DFT results

When SiO2 (hexagonal quartz-like) is measured, the density is 2.65 g/cm³. r²SCAN gives SiO2 (#63) a ρ of 1.83 g/cm^3.
r²SCAN gives intermetallic V6Cr5Co (#71) an EFG tensor eigenvalue Vzz for Co of 0.75 ×10²¹ V/m², an electric field gradient asymmetry η at the cobalt nucleus of 0.14, an absolute value of eQV_zz/h at the cobalt nucleus of 7.58 MHz and a max. NQR freq. (Co) of 1.62 MHz.
r²SCAN gives intermetallic BaAg5Ga2 (#71) a ΔHf of -0.1 eV/atom.
r²SCAN predicts that calcium copper phosphide (CaCu4P2) (#166) (remark: metallic, and in good metals electrons carry most of the heat) has a Pugh ratio (K/G) of 2.84, a longitudinal wave speed cL of 5.10 km s⁻¹, a transverse wave speed cT of 2.49 km s⁻¹, a mean acoustic wave velocity of 2.80 km s⁻¹, a θ_Debye of 340 K and a minimum lattice thermal conductivity κ_min of 0.93 W m-1 K-1.
r²SCAN predicts that Pt4Ca2Ge3As (#115) has a ρ of 10.1 g/cm^3.
r²SCAN gives intermetallic La3Ir3Ga2 (#63) a mean La Bader volume of 22.6 Å^3, a mean Ir Bader volume of 26.6 Å^3 and a mean Ga Bader volume of 15.4 Å^3.
r²SCAN gives TiSe2O6 (#14) a Pugh ratio (K/G) of 1.82, a longitudinal wave speed cL of 4.58 km s⁻¹, a transverse wave speed cT of 2.58 km s⁻¹, a mean acoustic wave velocity of 2.87 km s⁻¹, a θ_Debye of 353 K and a minimum lattice thermal conductivity κ_min of 0.93 W m-1 K-1.
r²SCAN predicts that strontium copper arsenide (SrCuAs) (#194) has a modulus of rigidity of 46.5 GPa, a Young's modulus (Y) of 112 GPa, a Poisson ratio of 0.21, a ρ of 5.61 g/cm^3, a bulk modulus of elasticity of 62.3 GPa and an AU of 0.28.
r²SCAN gives copper niobium fluoride (CuNbF6) (#148) a mean Cu Bader volume of 11.0 Å^3, a mean Nb Bader volume of 8.9 Å^3 and a mean F Bader volume of 14.9 Å^3.
r²SCAN gives intermetallic VNiPd14 (#123) a vanadium 3d occupation number per atom of 3.6, a barycentre of the filled part of the V 3d band referenced to the Fermi energy of -2.16 eV, a nickel 3d occupation number per atom of 8.7, a barycentre of the filled part of the Ni 3d band referenced to the Fermi energy of -1.96 eV, a palladium 4d occupation number per atom of 9.3 and a barycentre of the filled part of the Pd 4d band referenced to the Fermi energy of -2.72 eV.
HSE06 gives rubidium thallium magnesium fluoride (RbTlMgF6) (#74) a calculated VBM–CBM gap of 5.0 eV.
r²SCAN predicts that calcium silver germanide (Ca6Ag3Ge5) (#8) has a silver 4d occupation number per atom of 9.8, a barycentre of the filled part of the Ag 4d band referenced to the Fermi energy of -5.03 eV, a germanium 4s occupation number per atom of 1.6, a barycentre of the filled part of the Ge 4s band referenced to the Fermi energy of -8.27 eV, a germanium 4p occupation number per atom of 3.7 and a barycentre of the filled part of the Ge 4p band referenced to the Fermi energy of -2.12 eV.
r²SCAN predicts that rubidium thallium bismuth oxide (Rb2TlBiO4) (#82) has an EFG tensor eigenvalue Vzz for O of 8.85 ×10²¹ V/m², an electric field gradient asymmetry η at the oxygen nucleus of 0.26, an absolute value of eQV_zz/h at the oxygen nucleus of 5.48 MHz and a max. NQR freq. (O) of 1.62 MHz.
r2SCAN+U predicts that BiMo2F11 (Ibam) has a magnetic moment per atom of 0.0 μ_B/atom.
r2SCAN+rVV10 predicts that C15H18N2O4 (#2) has a nitrogen 2p occupation number per atom of 3.4 and a N 2p-band center vs. VBM (occupied states) of -4.16 eV.
r²SCAN gives Li7N2I (R3m) a calculated direct gap Eg,dir with spin-orbit coupling included of 2.41 eV.
r²SCAN gives VSbS2 (#15) (remark: metallic, and in good metals electrons carry most of the heat) a Pugh ratio (K/G) of 3.56, a longitudinal wave speed cL of 4.51 km s⁻¹, a transverse wave speed cT of 2.04 km s⁻¹, a mean acoustic wave velocity of 2.30 km s⁻¹, a θ_Debye of 249 K and a minimum lattice thermal conductivity κ_min of 0.63 W m-1 K-1.
r2SCAN+SOC gives Ga2Na2SeS2 (#12) a valence-band spin splitting of 0.00 meV, a VB spin-splitting coefficient α of 0.00 eV Å, a conduction-band spin splitting of 0.00 meV and a conduction-band spin-splitting constant α of 0.00 eV Å.
r2SCAN+rVV10 gives Rb3Pm2HoSe6 (C2/m) a hole effective mass along the a axis of 0.53 mₑ, a hole effective mass along b of 0.54 mₑ and a mh* (⊥ ab plane) of 3.3 mₑ.
r²SCAN predicts that intermetallic SrCa3Rh (#2) has a rhodium 4d occupation number per atom of 9.1 and a barycentre of the filled part of the Rh 4d band referenced to the Fermi energy of -1.85 eV.
r²SCAN gives intermetallic IrPd2Pt (#99) a magnetic moment at the Ir site of 0.38 μ_B and a magnetic moment at the Pt site of 0.16 μ_B.
r²SCAN predicts that strontium magnesium palladium germanide (SrMgPdGe2) (#119) has a Drude plasma energy ħΩ_p of 4.36 eV, a root mean square (RMS) electron velocity on the Fermi surface of 7.11 ×10⁵ m/s, a ρλ of 19.1 ×10⁻¹⁶ Ω m², an ωp,min of 4.17 eV, a highest plasma frequency ωp in any direction of 4.46 eV and a ρλ product along the best axis of 18.7 ×10⁻¹⁶ Ω m².
r2SCAN+rVV10 predicts that Sr2RhAl (R3m) has a V/N of 33 Å³ per atom.
r²SCAN gives intermetallic Sc4Pd3Au2 (#12) a DOS at EF of 0.54 per eV per atom.